* ordered Ba₀.₅Sr₀.₅HfO₃ in Cmmm, #65, +1.5% uniaxial deformation along [100]: PBEsol atomic volume 14.2 Å³ per atom